Calculated properties

We ran HSE06 (relaxed in HSE06) on O-site H (H_O) in an amorphous InGaZnO<sub>4</sub> model cooled at 3 K/ps (remark: a learned potential made the glass; not checked against measurements; the RPA puts such levels lower in energy; leaves out sites that trap nothing; some of its traps are shallow in r2SCAN, and may ionise in a larger cell) and found that its standard deviation over sites of the transition level (+1/-1) is 0.27 eV and its standard deviation over sites of the transition level (+1/-1, after any downhill hop at each charge) is 0.20 eV.